DFT results

Q: What does RPBE ΔSCF on r2SCAN+rVV10 geometries give for a surface Mo atom (bonded to 10 Mo, and to 2 C of the adsorbate; 0.1 Å above the adsorbate-free surface's top heavy atom; one of 2 alike) beside intact adsorbed Pt(MeCp)Me3 on clean Mo(110) (adsorbed at an areal density of 0.89/nm²) (remark: its lab check passed, but had no case like this; partly dissociated, with a bond stretched by over 18%)?
A: The Mo 3d5/2 core-electron binding energy (CEBE) from EF on a scale anchored to one measured line is 227.75 eV and the EB(Mo 3d5/2) − EB(substrate Mo 3d5/2) is -0.14 eV.